Within DFT (r2SCAN), ordered Sc0.6In0.4N (Pnma) is found to have a volume of 13 Å³/atom.

Mn3Ni24Sn5 (Pm-3m) was studied in DFT (r2SCAN), where its density equals 9.29 g/cm³, its energy above competing phases equals 37 meV/atom, its cohesive energy equals 4.42 eV/atom and its states at Fermi level equals 0.60 per eV per atom.

Within DFT (r2SCAN), SrCa4Si2 (Cm) (remark: the magnetic order is undecided) is found to have a net moment of 0.0 μB/atom.

Within DFT (r2SCAN), Ti6IrCu (Pm-3) is found to have a density of 7.24 g/cm³, an energy above competing phases of 25 meV/atom, a cohesive energy of 5.22 eV/atom and a states at Fermi level of 0.87 per eV per atom.

Within r2SCAN+rVV10, Bi2SnO4 (P2_1) is found to have a volume of 17 Å³/atom.

TiNbFe4Sn2 (P4/mmm) was studied in DFT (PBEsol), where its density equals 9.13 g/cm³, its energy above competing phases equals 19 meV/atom and its states at Fermi level equals 0.51 per eV per atom.

CuMg3SbF5 (P2_1) was studied in r2SCAN+rVV10, where its energy of formation equals -2.9 eV/atom.

InMoF6 (R-3) was studied in the RPA on formation and cohesion (on r2SCAN's orbitals), where its cohesive energy by the RPA equals 4.15 eV per atom.